Calculated properties

tetragonal AgCd2AlS4 [No. 121], substitutional Li on the Cd site by DFT-HSE06 (remark: further charges may be stable) -> (-1/0) CTL above the VBM 0.37 eV, (-1/0) CTL below the CBM 2.10 eV
orthorhombic ordered CdTe0.25Se0.75 [No. 25], substitutional F on the Te site by DFT-HSE06 -> (0/+1) CTL above the VBM 1.27 eV, (0/+1) CTL below the CBM 0.01 eV